Crystal  System  Functional  Remark  ¹⁷O C_Q [MHz]  Electric field gradient asymmetry parameter
a-In-Ga-O (cation ratio In:Ga = 2:1)  O atom (bonded to 2 In and 1 Ga; 2.55 Å from the defect) at an O vacancy holding two H (charge 0; as two H on metals; the missing O was bonded to 1 In and 2 Ga; nearest metals Ga at 1.9 Å, Ga at 2.0 Å, In at 2.5 Å, In at 3.1 Å and In at 3.3 Å)  r²SCAN  such values missed their lab check; a learned potential made the glass  4.69  0.45